[DFT (PBEsol)] orthorhombic CuPSe in Pnma, orthorhombic: K0 = 81 GPa
[DFT (r2SCAN)] NiRh3Al4 in P4/mmm: K0 = 205 GPa
[DFT (r2SCAN)] orthorhombic MgRuO₄ (magnesium ruthenium oxide) in Cmcm, orthorhombic: K0 = 59 GPa
[DFT (r2SCAN)] rhombohedral Y₄Ti₃SnO₁₄ (yttrium titanium tin oxide) in R3̄m, rhombohedral: K0 = 198 GPa
[DFT (r2SCAN)] Tb2Zn2Ga3 in Cmcm: K0 = 83 GPa
[DFT (r2SCAN)] monoclinic In₇OsV₈O₃₂ (indium osmium vanadium oxide) in C2/m, monoclinic: K0 = 91 GPa
[DFT (r2SCAN)] monoclinic MnZnBi intermetallic in P2₁/m, monoclinic: K0 = 51 GPa
[DFT (r2SCAN)] cubic Ti₃SiC in Pm3̄m, cubic: K0 = 171 GPa
[DFT (r2SCAN)] rhombohedral Hf₄TaC₅ (hafnium tantalum carbide) in R3̄m, rhombohedral: K0 = 264 GPa
[DFT (r2SCAN)] B2 HfCo in Pm3̄m, cubic: K0 = 151 GPa
[DFT (r2SCAN)] hexagonal Zr₅NiSb₃ (zirconium nickel antimonide) in P6₃/mcm, hexagonal: K0 = 124 GPa
[DFT (r2SCAN)] monoclinic Ag₂HgGeS₄ in Pc, monoclinic: K0 = 57 GPa